{"compound": "Ta5GaSn2", "space_group": "I4/mcm", "method": "PBEsol", "theoretical density [g/cm3]": 14.13, "energy above the lowest-energy combination of other phases [meV atom⁻¹]": 13, "electronic DOS g(E_F) [per eV per atom]": 0.58}
{"compound": "Ti4VGe3", "space_group": "P-31m", "system": "(0001) surface plane", "method": "RPBE", "E_ad of N using RPBE [eV]": -2.41}